Computed values

compound, symmetry, system, method, remark, result
amorphous In-Ga-Zn oxide (In:Ga:Zn = 5:1:3), -, "In atom (bonded to 5 O; to 7 O without the defect; 3.69 Å from the defect) at interstitial H (charge -1; as a hydroxyl; nearest metals Ga at 2.3 Å, Zn at 2.4 Å, In at 2.7 Å, Zn at 2.8 Å and In at 2.9 Å)", LAK on r²SCAN geometries, "such values missed their lab check, which had only other elements; a learned potential made the glass; it may ionize in a larger cell; metals trap two of the electrons, and in HSE06 such forms are almost never as stable as charge +1; includes a lasting rearrangement of the glass", indium-115 quadrupolar coupling C_Q -197 MHz
alpha-Al2O3, R-3c, "Nb on Al's site, charge -1, spin 3/2, about C3 symmetry, nucleus: Al with 6 O at 1.79 to 2.01 Å, 3.24 Å from the atom with the most spin, mean of 3 alike", PBEsol on HSE06 geometries, the isotropic part lacks core polarization, isotropic hyperfine parameter a for ²⁷Al 5.68 MHz; axial part b of the aluminum-27 hyperfine interaction (A∥ = A_iso + 2b) 0.49 MHz
"1,3-CHD* on Ru(0001) precovered with 7.9 CO nm⁻²", -, "1.02 nm² cell, chd: 1,3-cyclohexadiene", optB88-vdW//rev-vdW-DF2, the same calculation in rev-vdW-DF2 missed its lab check on clean surfaces, adsorption energy (negative values indicate binding) -1.39 eV; change in adsorption energy relative to the clean surface (positive = weaker binding) 0.90 eV
exchange reaction GaF3(g) + SnCl4(g) → GaClF2(g) + SnCl3F(g), -, -, ωB97M-V on a saddle from the learned potential OrbMol-v2, not checked against measurements; DFT didn't confirm this saddle, "TS electronic energy relative to the isolated reactants (singlet surface, step 2 of 2) -75.0 kJ mol⁻¹"
"a rearranged form of bare C54-TiSi2(001), after adsorbing 7.7 Br per nm²", -, 1.57 nm² cell, r²SCAN+rVV10, "a rebuilt layer, which a real surface needn't reach", "mean QTAIM (Bader) atomic charge in the starting surface, surface Ti subsequently bonded to 1 added Br 1.23 e; average Bader charge on surface Ti atoms with 1 added Br, after surface modification 1.37 e; ⟨d⟩ before modification (intact back bonds to Si and Ti, surface Ti receiving 1 added Br) 2.632 angstrom; mean interatomic distance along the retained back-bonds between surface Ti bound to 1 newly introduced Br and its Si and Ti neighbours, following modification 2.733 angstrom"
"freestanding (001)-oriented ZrO2 thin film 6 cation layers thick, cut from the ferroelectric orthorhombic Pca2_1 phase", -, "polar along c, 1×2 in-plane supercell, 2 ion pairs adsorbed (OH⁻ on the positive side, H⁺ on the negative side), 2 substitutional gadolinium on zirconium sites and 1 oxygen vacancy per 53 Å² supercell, dopants in the cation plane nearest the negative polar surface", LDA on r²SCAN+rVV10 geometries, the same calculation in r2SCAN+rVV10 missed its lab check; includes a lasting rearrangement of the host; the doped film is only metastable with the dopants in the middle; includes a rearrangement of a face with the dopants in the middle, energy change on dopant segregation from the film center (negative if energetically preferred) -0.302 eV per Gd
one Ar atom on free-standing graphene with a four-atom hole (one C and its three neighbours), -, -, transition-state theory on r²SCAN+rVV10, "not checked against measurements; assumes that the spin changes freely; rough, by a factor of ten or more; no tunnelling", "decadic logarithm of the sheet penetration rate (s⁻¹ per opening, from free gas at 1 bar, 25 °C) -76.0; log10 of the pre-exponential factor in s⁻¹ for permeation per pore from the gas at 1 bar and 25 °C 5.1; decadic logarithm of the sheet penetration rate (s⁻¹ per opening, from free gas at 1 bar, 400 °C) -30.5; log10 of the pre-exponential factor in s⁻¹ for permeation per pore from the gas at 1 bar and 400 °C 5.4"
"amorphous mixed oxide of indium, gallium and zinc in the atomic proportions 1:4:1", -, "48 Ga atoms, melt-quench model no. 4, without defects", r²SCAN, not checked against measurements; a learned potential made the glass, site-to-site standard deviation of the initial-state gallium 1s core-level shift 0.31 eV; most negative Ga 1s core-level binding-energy shift from the average (initial-state approximation) -0.69 eV; highest Ga 1s binding energy shift from the atoms' average in the initial-state approximation 0.55 eV